magnesium cadmium zinc oxide MgCd2Zn3O6 (Pm, no. 6) by PBE -> mean bond length at the Mg site for 6-fold coordination 2.235 Å, mean bond length at the Cd site for 6-fold coordination 2.341 Å